Computed values

crystal	case	theory	remark	²H quadrupole coupling constant C_Q [MHz]	quadrupolar asymmetry parameter η_Q
low-density amorphous InGaZnO4 (4.75 g/cm³)	H atom (neighbours Ga at 1.59 Å (which has 3 O); nearest O at 2.63 and 2.70 Å) at an O vacancy holding one H (charge -1; as H on metal; the missing O was bonded to 1 In and 2 Ga; nearest metals Ga at 1.6 Å, Ga at 1.8 Å, In at 2.3 Å, Zn at 3.2 Å and Zn at 3.2 Å)	LAK on r2SCAN geometries	such values missed their lab check, which had only other elements; a learned potential made the glass; metals trap two of the electrons, and in HSE06 such forms are almost never as stable as charge +1	0.066	0.19